First-principles data

[r2SCAN with spin–orbit coupling] HfTaMoO6 in P-31c: magnetic anisotropy constant K = 0.32 MJ/m³, magnetic anisotropy energy (MAE) = 0.22 meV per magnetic atom
[r2SCAN with spin–orbit coupling] VCr4Al in P4/mmm: magnetic anisotropy constant K = 0.18 MJ/m³, magnetic anisotropy energy (MAE) = 0.018 meV per magnetic atom, μ₀H_K = 1.1 T, magnetic hardness parameter κ = 1.19, theoretical maximum energy product = 32 kJ/m³
[r2SCAN with spin–orbit coupling] BaRh in R-3m: magnetic anisotropy constant K = 1.70 MJ/m³, magnetic anisotropy energy (MAE) = 0.75 meV per magnetic atom
[r2SCAN with spin–orbit coupling] MnZrI6 in P-31c: magnetic anisotropy constant K = 0.0095 MJ/m³, magnetic anisotropy energy (MAE) = 0.018 meV per magnetic atom
[r2SCAN with spin–orbit coupling] Sc4CoCu2Zn in R-3m: magnetic anisotropy constant K = 0.0041 MJ/m³, magnetic anisotropy energy (MAE) = 0.0035 meV per magnetic atom
[r2SCAN with spin–orbit coupling] YMnCoC2 in I-4m2: magnetic anisotropy constant K = -0.040 MJ/m³, magnetic anisotropy energy (MAE) = -0.014 meV per magnetic atom
[r2SCAN with spin–orbit coupling] Ti5MnSb2 in I4/mcm: magnetic anisotropy constant K = 0.084 MJ/m³, magnetic anisotropy energy (MAE) = 0.074 meV per magnetic atom
[r2SCAN with spin–orbit coupling] K4RhO4 in C2/m: magnetic anisotropy constant K = 1.15 MJ/m³, magnetic anisotropy energy (MAE) = 1.2 meV per magnetic atom
[r2SCAN with spin–orbit coupling] NiPdPtGa in F-43m: magnetic anisotropy constant K = 0.13 MJ/m³, magnetic anisotropy energy (MAE) = 0.042 meV per magnetic atom
[r2SCAN with spin–orbit coupling] Mn3Pd12Si in P4/mmm: magnetic anisotropy constant K = -0.40 MJ/m³, magnetic anisotropy energy (MAE) = -0.20 meV per magnetic atom
[r2SCAN with spin–orbit coupling] Mn6RhPt in P4/mmm: magnetic anisotropy constant K = 6.11 MJ/m³, magnetic anisotropy energy (MAE) = 0.72 meV per magnetic atom, μ₀H_K = 21 T, magnetic hardness parameter κ = 3.79, theoretical maximum energy product = 106 kJ/m³
[r2SCAN with spin–orbit coupling] LaCrAs2 in R-3m: magnetic anisotropy constant K = 0.020 MJ/m³, magnetic anisotropy energy (MAE) = 0.011 meV per magnetic atom
[r2SCAN with spin–orbit coupling] Nb2MnSi3 in P6_3/mmc: magnetic anisotropy constant K = -0.020 MJ/m³, magnetic anisotropy energy (MAE) = -0.0099 meV per magnetic atom
[r2SCAN with spin–orbit coupling] Ti3CoZn2 in P4/mmm: magnetic anisotropy constant K = -0.11 MJ/m³, magnetic anisotropy energy (MAE) = -0.059 meV per magnetic atom
[r2SCAN with spin–orbit coupling] Ti5FeIr6 in Immm: magnetic anisotropy constant K = 0.34 MJ/m³, magnetic anisotropy energy (MAE) = 0.37 meV per magnetic atom
[r2SCAN with spin–orbit coupling] MnRhPdGe in I-4m2: magnetic anisotropy constant K = 0.32 MJ/m³, magnetic anisotropy energy (MAE) = 0.11 meV per magnetic atom
[r2SCAN with spin–orbit coupling] Zr6FeGa2 in P-62m: magnetic anisotropy constant K = 0.057 MJ/m³, magnetic anisotropy energy (MAE) = 0.063 meV per magnetic atom
[r2SCAN with spin–orbit coupling] Ba4MnP4 in P4_2/nmc: magnetic anisotropy constant K = 0.026 MJ/m³, magnetic anisotropy energy (MAE) = 0.045 meV per magnetic atom
[r2SCAN with spin–orbit coupling] NiPt2 in Cmcm: magnetic anisotropy constant K = 2.76 MJ/m³, magnetic anisotropy energy (MAE) = 0.72 meV per magnetic atom, μ₀H_K = 16 T, magnetic hardness parameter κ = 4.34, theoretical maximum energy product = 37 kJ/m³
[r2SCAN with spin–orbit coupling] TiFeCoGe in F-43m: magnetic anisotropy constant K = -0.60 MJ/m³, magnetic anisotropy energy (MAE) = -0.091 meV per magnetic atom
[r2SCAN with spin–orbit coupling] TaMnP in Pnma: magnetic anisotropy constant K = 0.38 MJ/m³, magnetic anisotropy energy (MAE) = 0.095 meV per magnetic atom
[r2SCAN with spin–orbit coupling] CrSbO4 in I-4m2: magnetic anisotropy constant K = -0.11 MJ/m³, magnetic anisotropy energy (MAE) = -0.048 meV per magnetic atom
[r2SCAN with spin–orbit coupling] CrVO4 in Imma: magnetic anisotropy constant K = 0.054 MJ/m³, magnetic anisotropy energy (MAE) = 0.021 meV per magnetic atom
[r2SCAN with spin–orbit coupling] Cr2Ni9Sb in P4/mmm: magnetic anisotropy constant K = 0.47 MJ/m³, magnetic anisotropy energy (MAE) = 0.20 meV per magnetic atom, μ₀H_K = 2.8 T, magnetic hardness parameter κ = 1.81, theoretical maximum energy product = 36 kJ/m³
[r2SCAN with spin–orbit coupling] Nb5Mo4Mn in P4/mmm: magnetic anisotropy constant K = -0.061 MJ/m³, magnetic anisotropy energy (MAE) = -0.063 meV per magnetic atom
[r2SCAN with spin–orbit coupling] YFe3Ge2 in P6_3/mmc: magnetic anisotropy constant K = 0.32 MJ/m³, magnetic anisotropy energy (MAE) = 0.064 meV per magnetic atom
[r2SCAN with spin–orbit coupling] Ni4Pt3 in Immm: magnetic anisotropy constant K = 2.04 MJ/m³, magnetic anisotropy energy (MAE) = 0.28 meV per magnetic atom, μ₀H_K = 8.4 T, magnetic hardness parameter κ = 2.62, theoretical maximum energy product = 74 kJ/m³
[r2SCAN with spin–orbit coupling] HfZrFe in C2/m: magnetic anisotropy constant K = 0.093 MJ/m³, magnetic anisotropy energy (MAE) = 0.033 meV per magnetic atom
[r2SCAN with spin–orbit coupling] Mg2FeRh5Si2 in P4/mbm: magnetic anisotropy constant K = -0.086 MJ/m³, magnetic anisotropy energy (MAE) = -0.077 meV per magnetic atom
[r2SCAN with spin–orbit coupling] Y6CrBi2 in P-62m: magnetic anisotropy constant K = -0.043 MJ/m³, magnetic anisotropy energy (MAE) = -0.070 meV per magnetic atom
[r2SCAN with spin–orbit coupling] La2Ni15Ag2 in R-3m: magnetic anisotropy constant K = 1.52 MJ/m³, magnetic anisotropy energy (MAE) = 0.16 meV per magnetic atom, μ₀H_K = 12 T, magnetic hardness parameter κ = 4.49, theoretical maximum energy product = 19 kJ/m³
[r2SCAN with spin–orbit coupling] Mn2CoGe in P4/mmm: magnetic anisotropy constant K = 0.052 MJ/m³, magnetic anisotropy energy (MAE) = 0.0058 meV per magnetic atom, μ₀H_K = 0.068 T, magnetic hardness parameter κ = 0.13, theoretical maximum energy product = 101 kJ/m³